Simulation summary

Mg2Si (dimagnesium silicide) (space group Fm-3m), (110) surface, Mg2Si-terminated, with Mg2Si beneath, from the bulk band edges; hybrid DFT (HSE06); ionization energy 4.12 eV
(0001) BaIrSbO6 surface (space group P312), terminated by a half layer of Ba, with 3 O beneath, from the bulk band edges; DFT (r2SCAN); ionization energy 2.92 eV
In7Te10 (space group R32), (10-11) surface, ending in InTe1.5 (out of In2Te2) over Te, from the bulk band edges; r²SCAN+rVV10; ionization energy 5.47 eV
(101) AgCuZnSiTe4 surface (space group I-4), terminated by a half layer of Zn, with Te beneath, from the bulk band edges; r²SCAN+rVV10; ionization energy 4.98 eV
(10-11) CaZn2As2 surface (space group P-3m1), Zn-terminated, with As beneath, from the bulk band edges; DFT (r2SCAN); ionization energy 3.92 eV
rock-salt CaO (space group Fm-3m), (210) surface, ending in CaO over CaO, from the bulk band edges; hybrid DFT (HSE06); ionization energy 5.02 eV
(100) AgTi4(PO4)6 surface (space group P-1), terminated by AgO (out of AgO2), with O beneath, from the bulk band edges; DFT (r2SCAN); ionization energy 7.64 eV
(001) CaGe2VO7 surface (space group C2), O-terminated, with O and CaV beneath, from the bulk band edges; hybrid DFT (HSE06); ionization energy 7.08 eV
AgGaSeS (space group Cc), (110) surface, ending in Se over Ga, from the bulk band edges; hybrid DFT (HSE06); ionization energy 6.19 eV
P2S7 (space group P21/c), (010) surface, ending in S over S, S, S and S, from the bulk band edges; r²SCAN+rVV10; ionization energy 6.40 eV
(01-12) Ba3Ta2O8 surface (space group R-3m), O-terminated, with Ba beneath, from the bulk band edges; hybrid DFT (HSE06); ionization energy 6.51 eV
(110) stannite CZGeS surface, terminated by a half layer of Cu2S2, with ZnGeS2 beneath, from the bulk band edges; DFT (r2SCAN); ionization energy 5.52 eV
PdSeO4 (palladium(II) selenate) (space group C2/c), (110) surface, terminated by a half layer of Pd, with 2 O beneath, from the bulk band edges; hybrid DFT (HSE06); ionization energy 7.96 eV
orthorhombic Y2Mo3O12 (space group Pbcn), (011) surface, ending in O (out of 3 O) over O, MoO, O, O, O, 2 O (out of 3 O) and O, from the bulk band edges; hybrid DFT (HSE06); ionization energy 9.37 eV
(010) chromium(III) vanadate-III surface, terminated by a half layer of Cr, with 2 O beneath, from the bulk band edges; r²SCAN+U; ionization energy 7.96 eV
(001) SrAg2TiS4 surface (space group I222), Ag-terminated, with 2 S beneath, from the bulk band edges; DFT (r2SCAN); ionization energy 4.81 eV
(11-20) Bi6SeO12 surface (space group R-3), Bi-terminated, with O and BiO beneath, from the bulk band edges; hybrid DFT (HSE06); ionization energy 5.36 eV
(001) chalcopyrite MgSnP2 surface, terminated by a half layer of P, with MgSn beneath, from the bulk band edges; DFT (r2SCAN); ionization energy 5.66 eV
(110) Mg3Sn2O7 surface (space group Cmc2_1), O-terminated, with Mg beneath, from the bulk band edges; DFT (r2SCAN); ionization energy 7.30 eV
(01-12) Sr3IrO6 surface (space group R-3), Sr-terminated, with 2 O, Sr and 2 O beneath, from the bulk band edges; hybrid DFT (HSE06); ionization energy 4.69 eV
(110) C-type yttrium(III) oxide surface, YO3-terminated, with 2 Y, 3 O, Y, YO2, O, 2 Y, O, YO2, Y, 3 O, 2 Y, YO3 and YO2 beneath, from the bulk band edges; hybrid DFT (HSE06); ionization energy 5.80 eV
LiInP2O7 (lithium indium pyrophosphate) (space group P2_1), (001) surface, terminated by a half layer of O, with PO, a half layer of O and O beneath, from the bulk band edges; DFT (r2SCAN); ionization energy 10.41 eV
Cr4GeS8 (space group F-43m), (111) surface, ending in Ge over 4 S, from the bulk band edges; DFT (r2SCAN); ionization energy 6.40 eV
(111) BaMgCoF6 surface (space group C2/c), F-terminated, with Ba beneath, from the bulk band edges; r²SCAN+U; ionization energy 5.72 eV